## CoAgAl2 (space group P4/mmm)
r²SCAN results
remark: doubtful
⟨v_F⟩: 8.512 10⁵ m/s